## GaGeSb (R-3m)
SevenNet-l3i5 (machine-learned potential) results
elastic tensor component C44: 17.33 GPa
ν_VRH: 0.320
empirically predicted hardness HV: 2.678 GPa
aggregate compressional wave velocity VP: 3.549 km s⁻¹
polycrystalline shear wave velocity: 1.828 km s⁻¹
θD from the mean sound velocity: 201.8 K

## RbK2I3 (P-3m1), neutral I vacancy (next to 3 K and 3 Rb), 24-atom cell, from the pure elements
LDA results
formation enthalpy: 4.00 eV

## BeZn4S3Te2 (R3m), (11-20) facet, 5.9 Å film
GGA-PBEsol results
electron affinity: 3.90 eV

## Hf2MoO6 (C2/m), vanadium on the hafnium site, 25% V
r²SCAN results
lattice parameter a: 15.25 Å
unit-cell parameter b: 3.255 Å
unit-cell parameter c: 4.053 Å
average distance from the dopant site to its 7 nearest neighbors: 2.105 Å
relative variation of the volume per atom: -3.028 %